First-principles data

* first transition state for H3PO4-assisted hydrolysis of the Si–N bond in the silicon nitride cluster model Si(OH)3-NHSiF3 in aqueous solution, 3 further explicit waters, etchant at 1 mol/L, associative path; at this point: Si-O forms and H transfer: ωB97M-V/SMD//B3LYP-D4 bond order (Wiberg) of the Si–N linkage to the departing fragment 0.49, net atomic charge of the silicon centre from intrinsic atomic orbitals 1.85 e, IAO partial charge of the leaving nitrogen atom -1.10 e, Wiberg index of the developing Si···O bond 0.41
* second transition state in the aqueous cleavage of the Si-N bond of Si(OSiH3)2(NH2)-NHSiH3 (a cluster model of silicon oxynitride) by two HF, 3 further explicit waters, etchant at 1 mol/L, its parts already together, associative path; at this point: 2 H transfers: ωB97M-V/SMD//B3LYP-D4 bond order (Wiberg) of the Si–N linkage to the departing fragment 0.64, net atomic charge of the silicon centre from intrinsic atomic orbitals 1.86 e, IAO partial charge of the leaving nitrogen atom -1.09 e
* first transition state in the aqueous cleavage of the Si-N bond of SiF2-NH in the ring SiF2NH(SiH2NH)3 (a cluster model of silicon nitride) by H3PO4, 3 further explicit waters, etchant at 1 mol/L, associative path; at this point: Si-O forms and H transfer: ωB97M-V/SMD//B3LYP-D4 bond order (Wiberg) of the Si–N linkage to the departing fragment 0.83, net atomic charge of the silicon centre from intrinsic atomic orbitals 1.92 e, IAO partial charge of the leaving nitrogen atom -1.19 e, Wiberg index of the developing Si···O bond 0.17
* the third intermediate in the aqueous cleavage of the Si-N bond of Si(NH2)2(OH)-NHSiH3 (a cluster model of silicon nitride) by NH2OH (by its O), 3 further explicit waters, etchant at 1 mol/L, associative path; at this point: adduct: ωB97M-V/SMD//B3LYP-D4 bond order (Wiberg) of the Si–N linkage to the departing fragment 0.45
* second transition state in the aqueous cleavage of the Si-N bond of Si(NH2)3-NH2 (a silicon nitride cluster model) by F⁻, 4 further explicit waters, etchant at 1 mol/L, associative path; at this point: H transfer: ωB97M-V/SMD//B3LYP-D4 bond order (Wiberg) of the Si–N linkage to the departing fragment 0.73, net atomic charge of the silicon centre from intrinsic atomic orbitals 1.76 e, IAO partial charge of the leaving nitrogen atom -1.00 e
* aqueous first transition state for Si-N bond cleavage of Si(NHSiH3)2(NH2)-NHSiH3, a Si3N4 cluster, by HF plus HCl, 3 further explicit waters, etchant at 1 mol/L, its parts already together, associative path; at this point: Si-F forms and H transfer: ωB97M-V/SMD//B3LYP-D4 bond order (Wiberg) of the Si–N linkage to the departing fragment 0.81, net atomic charge of the silicon centre from intrinsic atomic orbitals 1.75 e, IAO partial charge of the leaving nitrogen atom -1.17 e, Wiberg index of the developing Si···F bond 0.11
* second intermediate species in Si–N bond rupture through attack of HF2⁻ on SiF3-N(SiH3)2 (a molecular model of silicon nitride) in aqueous medium, 6 further explicit waters, etchant at 1 mol/L, associative path; at this point: adduct: ωB97M-V/SMD//B3LYP-D4 bond order (Wiberg) of the Si–N linkage to the departing fragment 0.59, net atomic charge of the silicon centre from intrinsic atomic orbitals 1.94 e, IAO partial charge of the leaving nitrogen atom -1.33 e
* transition state of the first step of aqueous silicon–nitrogen bond cleavage by HF in the silicon nitride model compound SiF3–NHSi(NH2)3, 3 further explicit waters, etchant at 1 mol/L, associative path; at this point: Si-F forms: ωB97M-V/SMD//B3LYP-D4 bond order (Wiberg) of the Si–N linkage to the departing fragment 0.83, net atomic charge of the silicon centre from intrinsic atomic orbitals 2.07 e, IAO partial charge of the leaving nitrogen atom -1.23 e, Wiberg index of the developing Si···F bond 0.07
* second TS of Si-N bond scission by the OH⁻ ion in aqueous solution (SiF3-N(SiH3)2 cluster model of silicon nitride), 2 further explicit waters, etchant at 1 mol/L, associative path; at this point: Si-N breaks and 2 H transfers: ωB97M-V/SMD//B3LYP-D4 bond order (Wiberg) of the Si–N linkage to the departing fragment 0.45, net atomic charge of the silicon centre from intrinsic atomic orbitals 1.98 e, IAO partial charge of the leaving nitrogen atom -1.19 e
* intermediate 3 for the HF-mediated scission of the Si–N bond in SiF3–NHSiH3 (model cluster for SiNₓ) in water, 4 further explicit waters, etchant at 1 mol/L, associative path; at this point: adduct: ωB97M-V/SMD//B3LYP-D4 bond order (Wiberg) of the Si–N linkage to the departing fragment 0.43, net atomic charge of the silicon centre from intrinsic atomic orbitals 1.98 e, IAO partial charge of the leaving nitrogen atom -0.94 e, new-bond Si–O Wiberg index 0.43
* second TS of Si-N bond scission by the HF2⁻ ion in aqueous solution (SiF3-NHSiF3 cluster model of silicon nitride), 3 further explicit waters, etchant at 1 mol/L, associative path; at this point: 2 H transfers: ωB97M-V/SMD//B3LYP-D4 bond order (Wiberg) of the Si–N linkage to the departing fragment 0.70, net atomic charge of the silicon centre from intrinsic atomic orbitals 1.99 e, IAO partial charge of the leaving nitrogen atom -1.23 e
* the second intermediate in the aqueous cleavage of the Si-N bond of SiF3-NHSi(NH2)3 (a cluster model of silicon nitride) by water (helped by H3PO4), 3 further explicit waters, etchant at 1 mol/L, associative path; at this point: adduct: ωB97M-V/SMD//B3LYP-D4 bond order (Wiberg) of the Si–N linkage to the departing fragment 0.70, net atomic charge of the silicon centre from intrinsic atomic orbitals 1.97 e, IAO partial charge of the leaving nitrogen atom -1.19 e, new-bond Si–O Wiberg index 0.69
* third intermediate in the aqueous cleavage of the Si-N bond of Si(NHSiH3)(NH2)2-NH2 (a cluster model of silicon nitride) by acid hydrolysis with H3O⁺, 3 further explicit waters, etchant at 1 mol/L, associative path; at this point: adduct: ωB97M-V/SMD//B3LYP-D4 bond order (Wiberg) of the Si–N linkage to the departing fragment 0.39, new-bond Si–O Wiberg index 0.56
* third intermediate in the aqueous cleavage of the Si-N bond of Si(NH2)2-NH in the ring Si(NH2)2NH(SiH2NH)3 (a cluster model of silicon nitride) by acid hydrolysis with H3O⁺, 3 further explicit waters, etchant at 1 mol/L, associative path; at this point: adduct: ωB97M-V/SMD//B3LYP-D4 bond order (Wiberg) of the Si–N linkage to the departing fragment 0.76, net atomic charge of the silicon centre from intrinsic atomic orbitals 1.73 e, IAO partial charge of the leaving nitrogen atom -1.18 e, new-bond Si–O Wiberg index 0.73
* transition state of the first step of aqueous silicon–nitrogen bond cleavage by H3PO4 in the silicon nitride model compound SiF3–NHSi(NH2)3, 3 further explicit waters, etchant at 1 mol/L, associative path; at this point: Si-O forms: ωB97M-V/SMD//B3LYP-D4 bond order (Wiberg) of the Si–N linkage to the departing fragment 0.78, net atomic charge of the silicon centre from intrinsic atomic orbitals 2.02 e, IAO partial charge of the leaving nitrogen atom -1.20 e, Wiberg index of the developing Si···O bond 0.23
* third transition state in the aqueous cleavage of the Si-N bond of Si(NH2)F2-N(SiH3)2 (a cluster model of silicon nitride) by HF2⁻ with NH4⁺, 3 further explicit waters, etchant at 1 mol/L, its parts already together, associative path; at this point: Si-F forms: ωB97M-V/SMD//B3LYP-D4 bond order (Wiberg) of the Si–N linkage to the departing fragment 0.71, net atomic charge of the silicon centre from intrinsic atomic orbitals 1.93 e, IAO partial charge of the leaving nitrogen atom -1.34 e, Wiberg index of the developing Si···F bond 0.09
* TS2 of Si-N scission by H3PO4(aq) (silicon nitride modeled as the cluster SiF3-NHSiH3), 6 further explicit waters, etchant at 1 mol/L, associative path; at this point: H transfer: ωB97M-V/SMD//B3LYP-D4 bond order (Wiberg) of the Si–N linkage to the departing fragment 0.63, net atomic charge of the silicon centre from intrinsic atomic orbitals 2.00 e, IAO partial charge of the leaving nitrogen atom -1.07 e
* third intermediate in the aqueous cleavage of the Si-N bond of Si(CH3)(NH2)2-NHSiH3 (a cluster model of SiCN) by HF with H3PO4, 3 further explicit waters, etchant at 1 mol/L, its parts already together, associative path; at this point: adduct: ωB97M-V/SMD//B3LYP-D4 bond order (Wiberg) of the Si–N linkage to the departing fragment 0.44, net atomic charge of the silicon centre from intrinsic atomic orbitals 1.69 e, IAO partial charge of the leaving nitrogen atom -0.92 e
* initial intermediate of water attack on the Si-N bond in SiF3-NHSi(CH3)3, a cluster model for SiCN, in aqueous solution, 3 further explicit waters, in pure water, associative path; at this point: adduct: ωB97M-V/SMD//B3LYP-D4 bond order (Wiberg) of the Si–N linkage to the departing fragment 0.79, net atomic charge of the silicon centre from intrinsic atomic orbitals 1.97 e, IAO partial charge of the leaving nitrogen atom -1.17 e, new-bond Si–O Wiberg index 0.41
* the first transition state in the aqueous cleavage of the Si-N bond of Si(OSiH3)2(NH2)-NHSiH3 (a cluster model of silicon oxynitride) by F⁻ with NH4⁺, 3 further explicit waters, etchant at 1 mol/L, its parts already together, associative path; at this point: Si-F forms: ωB97M-V/SMD//B3LYP-D4 bond order (Wiberg) of the Si–N linkage to the departing fragment 0.78, net atomic charge of the silicon centre from intrinsic atomic orbitals 1.82 e, IAO partial charge of the leaving nitrogen atom -1.19 e, Wiberg index of the developing Si···F bond 0.14
* aqueous Si(OH)3-NHSi(NH2)3, before any attack on the bond shown by the dash: ωB97M-V/SMD//B3LYP-D4 bond order (Wiberg) of the Si–N linkage to the departing fragment 0.78, net atomic charge of the silicon centre from intrinsic atomic orbitals 1.90 e, IAO partial charge of the leaving nitrogen atom -1.22 e, HOMO energy -9.417 eV, lowest virtual orbital energy εL (possibly a diffuse state) 0.609 eV
* second TS of Si-N bond scission by the OH⁻ ion in aqueous solution (Si(NH2)2(OH)-NHSiH3 cluster model of silicon nitride), 2 further explicit waters, etchant at 1 mol/L, associative path; at this point: Si-N breaks and 2 H transfers: ωB97M-V/SMD//B3LYP-D4 bond order (Wiberg) of the Si–N linkage to the departing fragment 0.42, net atomic charge of the silicon centre from intrinsic atomic orbitals 1.74 e, IAO partial charge of the leaving nitrogen atom -1.06 e
* second intermediate species in Si–N bond rupture through attack of HF2⁻ on Si(NH2)2(OH)-NHSiH3 (a molecular model of silicon nitride) in aqueous medium, 1 further explicit water, etchant at 1 mol/L, associative path; at this point: adduct: ωB97M-V/SMD//B3LYP-D4 bond order (Wiberg) of the Si–N linkage to the departing fragment 0.59, net atomic charge of the silicon centre from intrinsic atomic orbitals 1.77 e, IAO partial charge of the leaving nitrogen atom -1.11 e, new-bond Si–F Wiberg index 0.45
* TS2 of aqueous OH⁻/N(CH3)4⁺ etching of the Si-N bond in Si(OH)2F-NHSiH3, a silicon nitride cluster, 3 further explicit waters, etchant at 1 mol/L, its parts already together, associative path; at this point: H transfer: ωB97M-V/SMD//B3LYP-D4 bond order (Wiberg) of the Si–N linkage to the departing fragment 0.49, net atomic charge of the silicon centre from intrinsic atomic orbitals 1.86 e, IAO partial charge of the leaving nitrogen atom -1.05 e